With rev-vdW-DF2 with spin-orbit coupling, we obtain for a stack of MoS2, WS2 and MoS2 (bottom to top) in AbA BcB AbA stacking (sites lettered from the bottom, anions in capitals, strained to a common lattice) (remark: not checked against measurements) a layer 2 contribution to the CBM (layers counted from the bottom) of 26 % and a layer 3 contribution to the CBM (layers counted from the bottom) of 37 %. Calculations on a 3-layer WSe2 slab with the stacking sequence AbA BcB CbC (sites labeled bottom to top, uppercase for anions and lowercase for cations) with HSE06 on r2SCAN+rVV10 geometries (remark: not checked against measurements) yield a layer 2 contribution to the CBM (layers counted from the bottom) of 46 % and a layer 3 contribution to the CBM (layers counted from the bottom) of 27 %. With rev-vdW-DF2 with spin-orbit coupling, we obtain for a 3-layer stack of H-MoTe2 in AbA BcB CaC stacking (sites labeled bottom to top, uppercase for anions and lowercase for cations) (remark: not checked against measurements) a layer 2 contribution to the CBM (layers counted from the bottom) of 44 % and a layer 3 contribution to the CBM (layers counted from the bottom) of 15 %. With HSE06 on r2SCAN+rVV10 geometries, we obtain for monolayer WSe2 sandwiched between two MoSe2 monolayers in AbA BcB AbA registry (sites labeled bottom to top, uppercase for anions and lowercase for cations, strained to the same lattice parameter) (remark: not checked against measurements) a layer 2 contribution to the CBM (layers counted from the bottom) of 0.00 % and a layer 3 contribution to the CBM (layers counted from the bottom) of 50 %.